First-principles data

formula; symmetry; method; net moment [μB/atom]
ordered Rb0.5K0.5TaO3; Fm-3m; PBEsol; 0.00